Calculated properties

According to r2SCAN+rVV10, HfIrSiTe$_{6}$ (Pmn2$_{1}$) has a theoretical electronic band gap of 0.00 eV.
According to r2SCAN meta-GGA, Fe2Se3 (Cmc21) has a theoretical electronic band gap of 0.54 eV.